DFT results

Calculations on AlBN2 [Cm] with PW91 yield a mean electron effective mass of 0.75 electron masses. Calculations on an isolated sheet of MgI2 with DFT-PBEsol yield a mean electron effective mass of 0.38 electron masses. With SCAN, we obtain for Hf2Si2SO7 [No. 8] a mean electron effective mass of 1.60 electron masses. With SCAN, we obtain for Zn4SeTe3 [P3m1] (remark: doubtful: the cell isn't fully relaxed) a mean electron effective mass of 0.13 electron masses. With DFT-PBE, we obtain for SnSiO4 [Cmmm] (+1% biaxial strain in the (010) plane) a mean electron effective mass of 0.24 electron masses. With DFT-PBE, we obtain for Li2BiAsSnS6 [No. 143] a mean electron effective mass of 0.40 electron masses. Calculations on TaVSe5 [No. 6] with r2SCAN+rVV10 (remark: doubtful: the k-points may have missed a band edge, or a crossing of bands) yield a mean electron effective mass of 1.38 electron masses. Calculations on Sc2TaVO8 [I-4] with DFT (r2SCAN) yield a mean electron effective mass of 3.42 electron masses. Calculations on NaCaBr3 [No. 221] with TPSS yield a mean electron effective mass of 0.44 electron masses. Calculations on KAgO [No. 139] with DFT (LDA) yield a mean electron effective mass of 0.53 electron masses. Calculations on ordered GaP0.25As0.75 [No. 38] (+1.5% biaxial strain in the (001) plane) with PBEsol+SOC yield a mean electron effective mass of 0.04 electron masses. As measured, GaP0.25As0.75 (alloy, F-43m) has an electron mass of 0.15 m_e (5.7e+18 carriers per cm³, 300 K, n-type, reflectivity and Faraday rotation). With LAK, we obtain for ordered Sc0.5In0.5N [No. 166] a mean electron effective mass of 0.76 electron masses. Calculations on ZnSiN2 [No. 156] with DFT-PBEsol yield a mean electron effective mass of 0.23 electron masses. With DFT-PBE, we obtain for Hf2GeSiO8 [No. 82] (+2% biaxial strain in the (100) plane, other dimensions held) a mean electron effective mass of 1.16 electron masses. With DFT-PBEsol, we obtain for Ga5AlP6 [No. 8] (+1% biaxial strain in the (001) plane) (remark: doubtful) a mean electron effective mass of 0.35 electron masses. Calculations on YAlN2 [No. 166] with r2SCAN+rVV10 yield a mean electron effective mass of 0.33 electron masses. Calculations on ordered GeS0.25Te0.75 [No. 6] with optB88-vdW (remark: doubtful) yield a mean electron effective mass of 0.18 electron masses. With DFT (r2SCAN), we obtain for YTaO4 [No. 115] (remark: doubtful) a mean electron effective mass of 0.74 electron masses. With DFT (r2SCAN), we obtain for LuTa3O9 [P21/m] a mean electron effective mass of 1.02 electron masses. With PBE+D3(BJ), we obtain for CdSnO2 [No. 11] (at 3 GPa) (remark: doubtful: the gap is so narrow that the bands may be inverted) a mean electron effective mass of 0.36 electron masses. With DFT-PBE, we obtain for AgAlPt3O8 [No. 160] (+1% biaxial strain in the (0001) plane) a mean electron effective mass of 1.09 electron masses. With rSCAN, we obtain for BaPbHfZrO6 [No. 47] (-1% uniaxial strain along [010]) (remark: doubtful) a mean electron effective mass of 0.64 electron masses. With DFT (r2SCAN), we obtain for BaSrMn2O6 [P-6m2] (+2.4% uniaxial strain along [1-100], other dimensions held) (remark: not the ground state) a mean electron effective mass of 0.97 electron masses. Calculations on K3Sb2Cl9 [No. 150] with DFT (LDA) yield a mean electron effective mass of 0.82 electron masses.